amorphous mixed oxide of indium, gallium and zinc in the atomic proportions 10:1:1, O atom (neighbours In at 2.05 Å (which has 5 O), In at 2.11 Å (5 O), In at 2.12 Å (6 O)), defect-free, quenched sample 7, 1 eV broadening, energy scale calibrated to ZnO's measured peak | r2SCAN with half a core hole (remark: not checked against measurements; a learned potential made the glass) | absolute height of the 1st of 3 peaks in the oxygen K-edge absorption spectrum 0.99 Mb | cross section at the 2nd of 3 maxima in the O K-edge NEXAFS 0.87 Mb | photoabsorption cross-section σ at the 3rd of 3 O K-edge peaks 0.53 Mb
bixbyite In2O3 in Ia-3, Na on In's site, C2-symmetric In site, charge -2, no free-carrier scattering | r2SCAN + T-matrix and Boltzmann transport (remark: this method missed its lab check on dopants that give free carriers; the defect's scattering is probably a little low; the change in the bonds probably reaches beyond the atoms calculated) | lattice thermal conductivity (LTC) with 1 × 10^17 defects/cm^3 at T = 300 K 13.4 W/m-K | phononic thermal conductivity at 300 K with 1 × 10¹⁸ defects per cubic centimeter 13.4 W/m-K | lattice thermal conductivity at 300 K for a defect concentration of 1 × 10¹⁹ cm⁻³ 13.3 W/m-K | phonon thermal conductivity at 300 K and a defect density of 1 × 10²⁰ cm⁻³ 12.2 W/m-K | k$_{L}$ (300 K, defect conc. 1e21 cm⁻³) 8.31 W/m-K
zinc-blende BN, boron on the nitrogen site ($\mathrm{B_{N}}$), charge 0, spin 1, about Cs symmetry | PBEsol on HSE06 geometries (remark: such values missed their lab check; the ground state is unsure; not corrected for spin contamination) | ZFS parameter D (spin-spin only) 6639 MHz | absolute value of the rhombic ZFS parameter E (spin-spin part) 387 MHz
zinc-blende GaAs in F-43m, Cu on Ga's site, net spin 1 μB at charge -1 and 0 μB at charge -2 | HSE (remark: such barriers missed their lab check, and real ones can be far lower) | ΔE$_{b}$ for electron capture, q = -1 (classical, from potential energy curves along the configuration coordinate) 1.14 eV | Marcus barrier for electron capture in charge state -1 1.36 eV | Marcus hole-capture barrier, q = -2 0.45 eV
reconstructed amorphous InGaZnO$_{4}$ with OH, plus 0.9 HF per nm², recoil ejection of F from the surface, kick along the outward normal to the F atom, which has 1 F-Ga bond to the surface and lies 0.22 Å below the highest atom, 1.16 nm² cell at 0 K, one trajectory after a recoil of 5.699 eV | r2SCAN molecular dynamics (remark: the fragment may still share charge with the slab where its flight was stopped; a learned potential made the glass) | maximum attractive force on the departing F atom 2.37 eV/Å | F height change z − z$_{0}$ at the peak restoring force 0.63 Å | ejection angle from the surface normal as the F clears the surface 7 deg | parallel kinetic energy E$_{∥}$ of F on clearing the surface 0.02 eV | E$_{kin}$ of the slab at the instant the ejected F clears the surface 0.35 eV | greatest atomic displacement in the substrate at the instant the recoiling F escapes 0.80 Å
single Ir_Co substitutional defect in the first atomic layer of ferromagnetic Co(0001) | r2SCAN+rVV10 on rescaled rev-vdW-DF2 geometries (remark: the same calculation in rev-vdW-DF2 missed its lab check on pure metals) | energy to replace one cobalt atom with iridium, using solid iridium and ferromagnetic solid cobalt as reservoirs -0.17 eV | segregation energy relative to the equivalent site 4.0 Å below the surface (negative if this site is favored) -0.19 eV
SiCl$_{4}$ adsorbed on the (100) face of CoSi terminated by both cobalt and silicon and already bearing 13.7 silicon adatoms per square nanometer, 1.17 nm² cell | rev-vdW-DF2 | net Bader charge of the adsorbate -0.05 e | change in work function due to adsorption -0.07 eV | highest adsorbate normal-mode frequency (harmonic approximation) 590 1/cm
amorphous Ga-Zn mixed oxide with a molar Ga-to-Zn ratio of 1:2, Zn atom (with a share of the trapped electrons; neighbours O at 1.94 and 1.97 Å; nearest metal Zn at 2.37 Å; 2.89 Å from the defect) at interstitial H (charge -1; as a hydroxyl; nearest metals Ga at 2.4 Å, Zn at 2.4 Å, Zn at 2.5 Å, Zn at 2.6 Å and Zn at 2.7 Å) | HSE06 on r2SCAN geometries (remark: such values missed their lab check; a learned potential made the glass; metals trap two of the electrons, and in HSE06 such forms are almost never as stable as charge +1) | C_Q (e²qQ/h) of ⁶⁷Zn 44.5 MHz | η (EFG) 0.50
amorphous HfF4, reaction Hf* + 4 F* + 4 Ga(NMe2)3(g) → Hf vacancy + Hf(NMe2)4(g) + 4 GaF(NMe2)2(g) at a top Hf atom (originally bonded to 6 F), 1.39 nm² cell | ωB97M-V//r2SCAN+rVV10 (remark: r2SCAN+rVV10 missed its lab check on which materials etch; one site of one small amorphous model) | net reaction energy per atom removed 4.98 eV
Cl-adsorbed Si(111) (θ = 7.8 Cl/nm², clean starting surface: 2×2 with adatoms and rest atoms), reaction HCl(g) → Cl(surface) + 1/2 H2(g), 1.53 nm² cell | RPBE//r2SCAN+rVV10 (remark: r2SCAN+rVV10 missed its lab check on metals; a rebuilt layer, which a real surface needn't reach) | mean ΔE$_{rxn}$ from zero up to this coverage -1.30 eV
InAlP2 (P-4m2) with Be on 3.12% of the Al sites (3.4×10²⁰ cm⁻³), ordered alloy, periodic array of neutral dopants, at the undoped r2SCAN lattice, no spin-orbit coupling | TASK on r2SCAN geometries (remark: the same calculation in HSE06 missed its lab check; the band edge that is followed isn't the host's outermost in this method) | computed doping-induced band gap change between the host-like band edges -0.018 eV
F adsorbed on free-standing single-layer 2H-MoS$_{2}$ with 2% biaxial compressive strain | rev-vdW-DF2 (remark: not checked against measurements) | binding energy of the free neutral atom to the sheet (positive if bound) 1.71 eV